Calculated properties

Q: What does r2SCANh give for KAl3P2S2 (P-4m2)?
A: The theoretical VBM–CBM gap is 2.92 eV.